* Zr6Ni16Ga7 (Fm-3m): r²SCAN mean net atomic charge of Zr from Bader analysis 1.51 e, mean net atomic charge of Ni from Bader analysis -0.57 e, mean net atomic charge of Ga from Bader analysis 0.01 e